Simulation summary

Q: What does LDA give for a neutral S antisite on the P site (SP) in YPbPS (P4/mmm, no. 123) (32-atom supercell)?
A: The density of states within about 0.4 eV of the Fermi level is 0.123 states/eV per atom.

Q: What does LDA give for a nanosheet of FeS (P4/nmm, no. 129) (layer count 1)?
A: The energy of formation is -0.65 eV per atom.

Task: estimate the PBEsol result for the (100) surface of NbAs2 (C2/m, no. 12) (4.1 Å thick).
Answer: mean distance to the nearest neighbour 2.560 Å, distance between the film's outermost nuclei 3.307 Å and shortest distance between two atoms 2.524 Å

Task: estimate the WC result for the (100) surface of ScVSi2 (Pmn21) (7.2 Å film).
Answer: work function 3.70 eV